When a surface Si atom (bonded to 3 O, and to O of the adsorbate; 1.3 Å below the adsorbate-free surface's top heavy atom) beside reacted MoOCl4 (inserted into a surface Si-O bond) on dehydrated amorphous SiO2 with strained, exposed Si sites and 1.4 free OH/nm² (coverage 0.69 × 10¹⁴ cm⁻²) is calculated with r²SCAN ΔSCF on r²SCAN+rVV10 geometries (remark: its lab check passed, but had no case like this; one small patch, and a learned potential made the glass; the surface is metastable, as it has a lower form; other products may be lower), the core-level Si 2p3/2 binding energy (from the vacuum level of the adsorbate-free surface, calibrated to one measured line) is 109.09 eV, the core-level Si 2p3/2 binding-energy shift (relative to the substrate's own line) is 0.28 eV, the initial-state part of the Si 2p3/2 shift (relative to the substrate's own line) is 0.47 eV and the final-state (screening) part of the Si 2p3/2 shift (relative to the substrate's own line) is -0.19 eV. When the reaction Ru(chd)(CO)3* + O* → Ru(cyclo[CH2CHCHCHCHCH])(CO)3* + OH* on Ru(10-11) (chd: 1,3-cyclohexadiene) is calculated with harmonic transition-state theory on RPBE//rev-vdW-DF2 (remark: a lower path, on which other bonds change too, may exist), the log10 of the forward rate constant in s⁻¹ (200 °C, per site at unit coverages) is -4.4, the log10 of the forward rate constant in s⁻¹ (300 °C, per site at unit coverages) is -1.4, the log10 of the forward rate constant in s⁻¹ (400 °C, per site at unit coverages) is 0.7 and the log10 of the backward rate constant in s⁻¹ (300 °C, per site at unit coverages) is 0.3. We ran r2SCAN on Lu-doped layered hexagonal AlN (41.7% of cation sites, layers held flat) (fully relaxed Al28Lu20N48 supercell, one special quasi-random structure) (remark: not checked against measurements) and found that its lattice constant a is 3.551 Å and its lattice constant c is 4.498 Å. We ran r²SCAN+rVV10 on initially bare cubic TaN(100), after replacing 7.8 N per nm² by O (0.77 nm² surface cell) (remark: a rebuilt layer, which a real surface needn't reach; from a provisional projection; the starting surface has a lower form) and found that its mean ICOHP of the intact back bonds to N before the modification (surface Ta bonded to 1 O of the added atoms) is -3.91 eV and its mean ICOHP of the intact back bonds to N after the modification (surface Ta bonded to 1 O of the added atoms) is -4.52 eV. We ran r²SCAN+rVV10 on Mo 3-atom cluster supported on TiN(111) with a complete O layer occupying the next layer of N sites (most favorable stacked or standing-up configuration) (remark: an idealized termination) and found that its shortest Mo-Mo distance within the cluster is 2.20 Å, its shortest distance to a surface O atom is 2.13 Å, its net Bader charge on the cluster is 1.60 e, its net Hirshfeld spin moment on the cluster is 0.0 μB and its adhesion energy against the free cluster frozen in this shape (positive if bound) is 5.11 eV. When orthorhombic Ta3B4 in Immm, orthorhombic (r²SCAN geometry, a < b < c setting) is calculated with r²SCAN + Boltzmann transport with a constant relaxation time (remark: this method missed its lab check on Hall coefficients for a constant mean free path; a component's sign depends on the scattering that is assumed), the ordinary weak-field Hall coefficient at 295 K (negative if electron-like) (field along a) is -3.19 ×10⁻¹⁰ m³/C, the ordinary weak-field Hall coefficient at 295 K (negative if electron-like) (field along b) is -0.316 ×10⁻¹⁰ m³/C, the ordinary weak-field Hall coefficient at 295 K (negative if electron-like) (field along c) is -1.52 ×10⁻¹⁰ m³/C and the ordinary weak-field Hall coefficient at 295 K (negative if electron-like) (averaged over directions) is -1.67 ×10⁻¹⁰ m³/C. We ran r²SCAN+rVV10 on rescaled rev-vdW-DF2 geometries on H diffusion into the Al-terminated RuAl(100) surface (1.4 hydrogen atoms nm⁻², surface to subsurface (depth ≤ 2.15 Å), most stable site in each region) (remark: not checked against measurements) and found that its overall barrier (without zero-point energy) is 1.22 eV. When the gas-phase reaction SiBr3CH3 → SiBr2CH3 + Br is calculated with a collision-limit estimate on ωB97M-V//PBE0-D3(BJ) with Lindemann falloff (remark: not checked against measurements), the log10 of an upper bound on the rate constant in s⁻¹ (300 °C, in 100 Pa of N2) is -17.3. When the boron–boron complex (B_Mg–B_Mg) in cubic magnesium monoxide in Fm-3m, cubic (global-minimum configuration found for each charge state) is calculated with r2SCAN (remark: not checked against measurements), the transition level above valence band (0/-1) is 5.37 eV, the pressure coefficient of the transition level's height above the valence band (0/-1) is 48 meV/GPa and the pressure coefficient of the transition level's depth below the conduction band (0/-1) is 13 meV/GPa. When the product complex of the gas-phase reaction H2O + Si(OCH3)(OSiH3)3 → Si(OH)(OSiH3)3 + CH3OH (singlet; second reactant: a molecular model of a methoxy group; surface modeled: silica) is calculated with PW6B95-D3(BJ)//ωB97X-D3(BJ) (remark: not checked against measurements), the enthalpy at 298 K relative to the separated reactants is -22.8 kJ/mol. When the initial uptake of MoCl5 after the inhibitor aniline (100 Pa; a full layer wherever it stays) on clean Mo(110) surface versus an a-SiO2 surface with 4.1 OH groups per nm² (gas-phase precursor at a pressure of 10 Pa) is calculated with transition-state theory on rev-vdW-DF2//r²SCAN+rVV10 (no better than guessing on published processes) (remark: this method missed its lab check on sticking probabilities; first steps on ideal surfaces, not a film's selectivity; one patch of a glass that a learned potential made; the limits are for a further step that takes 1 s or no time; the slab has a lower form; this approach missed its lab check on selectivity; uptake on SiO2 may be too low), the lower limit of log10 of the uptake rate on Mo(110) over that on SiO2 (250 °C) is -0.9 and the upper limit of log10 of the uptake rate on Mo(110) over that on SiO2 (250 °C) is 2.0. When a rearranged form of amorphous HfO2 with F, after adsorbing 5.0 HF per nm² (1.20 nm² cell) is calculated with r²SCAN+rVV10 (remark: a rebuilt layer, which a real surface needn't reach; one patch of a glass that a learned potential made), the mean Bader charge (added F bonded to 2 Hf, with at least one of those over 0.6 Å above it) is -0.78 e and the mean F-Hf bond length (added F bonded to 2 Hf, with at least one of those over 0.6 Å above it) is 2.177 Å.